Within HSE, C18H10BF2N3 (P-1) is found to have a computed bandgap energy of 2.02 eV.

Ni4TiS4 (I-42m) was studied in r²SCAN, where its computed bandgap energy equals 0.00 eV.

Ag2GeTe3 (Cc) was studied in HSE, where its computed bandgap energy equals 0.49 eV. As measured, Ag2GeTe3 (phase not stated) has a band gap of 0.25 eV (existence of the compound disputed).

CaBiGaB2O7 (Cmm2) was studied in HSE, where its computed bandgap energy equals 4.98 eV.

Sc4BiP2 (Cmcm) was studied in r²SCAN, where its computed bandgap energy equals 0.00 eV.

Ca2ZrTiO6 (P2_1/c) was studied in GW (G₀W₀@r2SCAN), where its computed bandgap energy equals 5.05 eV.

Within HSE, EuPd2P2 (I4/mmm) is found to have a computed bandgap energy of 0.00 eV.

Within HSE, Na2FeSnF6 (P1) is found to have a computed bandgap energy of 3.42 eV.

Within HSE, Cs2TlCrBr6 (Fm-3m) is found to have a computed bandgap energy of 2.55 eV.

Within r²SCAN, Ba2MgAu3Sn4 (P-4m2) is found to have a computed bandgap energy of 0.00 eV.

PbGaNpO5 (C2/c) was studied in HSE, where its computed bandgap energy equals 2.90 eV.

SrN2I2 (C2/m) was studied in r2SCAN+rVV10, where its computed bandgap energy equals 4.58 eV.

Ba4AlNbO8 (Cmmm) was studied in r²SCAN, where its computed bandgap energy equals 3.12 eV.

PoO(SeO3) (Ima2) was studied in HSE, where its computed bandgap energy equals 4.25 eV.

ThPdP2 (I-4m2) was studied in HSE, where its computed bandgap energy equals 0.00 eV.

Li4GdUO6 (C2) was studied in HSE, where its computed bandgap energy equals 3.93 eV.

LaZnPO (P4/nmm) was studied in HSE, where its computed bandgap energy equals 1.43 eV. When LaZnPO (P4/nmm) is measured, the band gap is 1.5 eV (approximate).

Within r²SCAN, CaAu2Zn2Ga (P-3m1) is found to have a computed bandgap energy of 0.00 eV.

Within HSE, FrBiCl14 (P1) is found to have a computed bandgap energy of 3.47 eV.

CsCoOsP2 (I-4m2) was studied in HSE, where its computed bandgap energy equals 0.00 eV.

Sr2Mg3Ag (R-3m) was studied in r²SCAN, where its computed bandgap energy equals 0.00 eV.

SrMg2Ag3 (P6/mmm) was studied in r²SCAN, where its computed bandgap energy equals 0.00 eV.

Cs2Ag2BaCl6 (C2/m) was studied in HSE, where its computed bandgap energy equals 4.44 eV.

YPd6Sb (P4/mmm) was studied in HSE, where its computed bandgap energy equals 0.00 eV.